First-principles data

Formula, Space group, Theory, Compression modulus [GPa]
HfTaGaC, P-3m1, PET-MAD-S 1.6 (machine-learned potential), 160
Ba₅Se₄Te, I4/m, DFT-HSE06, 36
Ca₃YLu₂Rh₆, Cmmm, DFT-PBEsol, 96
FeNiSi₈, Cmmm, SevenNet-0 (machine-learned potential), 93
Ca₂CrSbO₆, C2/m, DFT-PBEsol, 171
InAl₅As₃Bi₃, P3m1, PET-OMAD-S (machine-learned potential), 50
Na₂ThAu₂Se₄, C2/m, DFT-PBEsol, 36
TaAu, Pmmn, DFT (LDA), 230